Task: estimate the HSE06 result for ZnO(110) in I4/m, tetragonal (thickness t = 11.6 Å).
Answer: γ_surf 0.50 J/m^2

Task: estimate the r2SCAN result for ScZr5N6(010) in C2/m, monoclinic (thickness t = 14.5 Å).
Answer: γ_surf 2.96 J/m^2

Task: estimate the mBEEF result for the (100) surface of TaPd2Cu in I4/mmm (7.7 Å film) (remark: doubtful: it includes the strain energy of another functional's geometry).
Answer: γ_surf 2.11 J/m^2

Task: estimate the r2SCAN result for PdTe(11-20) in R3m, rhombohedral (thickness t = 22.1 Å).
Answer: γ_surf 0.45 J/m^2

Q: What does SG4 give for the (001) surface of TlCdBr3 in Pnma (15.2 Å film) (remark: doubtful: it includes the strain energy of another functional's geometry)?
A: The γ_surf is 0.05 J/m^2.

Task: estimate the r2SCAN+rVV10 result for the (110) surface of CaAg2TeSe4 in Imma (8.5 Å film) (remark: doubtful: it includes the strain energy of another functional's geometry).
Answer: γ_surf 0.42 J/m^2

Q: What does r2SCAN give for Pd3AuSb8(0001) in R-3, rhombohedral (thickness t = 7.5 Å)?
A: The γ_surf is 0.94 J/m^2.

Task: estimate the r2SCAN+rVV10 result for CoGa2Al6(10-10) in P-62m, hexagonal (thickness t = 5.9 Å).
Answer: γ_surf 1.13 J/m^2

Q: What does PET-OMAD-S (machine-learned potential) give for AuSn2(001) in C2/c, monoclinic (thickness t = 6.4 Å)?
A: The γ_surf is 0.63 J/m^2.

Task: estimate the MS-PBEl result for MgPtAgGa(110) in F-43m, cubic (thickness t = 8.9 Å) (remark: doubtful: it includes the strain energy of another functional's geometry).
Answer: γ_surf 0.89 J/m^2

Q: What does LDA give for the (110) surface of Cu2O3 in Fdd2 (7.5 Å film) (remark: doubtful: it includes the strain energy of another functional's geometry)?
A: The γ_surf is 1.11 J/m^2.

Task: estimate the HSE06 result for ordered In0.5Ga0.5Sb(010) in Pmn21, orthorhombic (thickness t = 18.0 Å) (remark: doubtful: it includes the strain energy of another functional's geometry).
Answer: γ_surf 0.45 J/m^2

Q: What does r2SCAN give for the (110) surface of Zr4AuIn3 in P4/mmm (6.6 Å film)?
A: The γ_surf is 1.39 J/m^2.

Task: estimate the PET-OMat-S (machine-learned potential) result for MgAu2ZnAl(11-20) in P3m1, trigonal (thickness t = 8.9 Å).
Answer: γ_surf 0.80 J/m^2

Task: estimate the PBEsol result for MoPtNi2(100) in I-4m2, tetragonal (thickness t = 3.6 Å).
Answer: γ_surf 2.81 J/m^2

Q: What does MACE-MPA-0 (machine-learned potential) give for AuAgIn(110) in I4mm, tetragonal (thickness t = 10.1 Å)?
A: The γ_surf is 0.42 J/m^2.

Task: estimate the HSE06 result for CaPd2Sn(100) in Pna21, orthorhombic (thickness t = 7.5 Å) (remark: doubtful: it includes the strain energy of another functional's geometry).
Answer: γ_surf 0.96 J/m^2

Task: estimate the PBEsol result for hexagonal close-packed Ba(0001) (thickness t = 7.1 Å).
Answer: γ_surf 0.36 J/m^2

Task: estimate the HSE06 result for MgHf2Ni2(100) in P4/mbm, tetragonal (thickness t = 3.6 Å) (remark: doubtful: it includes the strain energy of another functional's geometry).
Answer: γ_surf 1.95 J/m^2

Task: estimate the PBEsol result for the (100) surface of CaZn2Al2 in I4/mmm (6.1 Å film).
Answer: γ_surf 1.20 J/m^2

Task: estimate the PBEsol result for the (100) surface of Cu2AlBS4 in I-4 (7.6 Å film).
Answer: γ_surf 1.22 J/m^2

Q: What does HSEsol give for CaCu2As2(100) in P4/nmm, tetragonal (thickness t = 6.2 Å) (remark: doubtful: it includes the strain energy of another functional's geometry)?
A: The γ_surf is 0.93 J/m^2.

Task: estimate the SevenNet-l3i5 (machine-learned potential) result for Ca2Cu3O5(100) in Cmmm, orthorhombic (thickness t = 3.8 Å).
Answer: γ_surf 0.98 J/m^2

Q: What does WC give for Ti2MnIn(110) in P4/mmm, tetragonal (thickness t = 4.3 Å) (remark: doubtful: it includes the strain energy of another functional's geometry)?
A: The γ_surf is 1.89 J/m^2.